Computed values

compound	space group	system	method	remark	computed band gap [eV]
PbHgS2	R-3m	at 6 GPa	r²SCAN	doubtful: the gap is so narrow that the bands may be crossed or inverted	0.1